Computed values

Within optB88-vdW, a neutral N interstitial in TiHfCN in R3m (28-atom cell, from the pure elements) (remark: doubtful: it includes the strain energy of another functional's geometry) is found to have an E_form of 2.21 eV.
A Vac(Si)^0 center (site 1 of 5) in tetragonal GeSi14Sn in P-42m (32 atoms per supercell) was studied in PBEsol, where its mean outward NN displacement Δr around the defect equals -0.222 Å and its maximum host-atom displacement equals 0.578 Å.
Within PBE+D3, monoclinic GeO4Si in P2_1 is found to have a theoretical E_g (direct) of 4.202 eV.
The (100) surface plane of tetragonal BaBrCl in P4/nmm (7.4 Å slab) was studied in rev-vdW-DF2 (remark: doubtful: it includes the strain energy of another functional's geometry), where its E_surf equals 0.36 J m-2.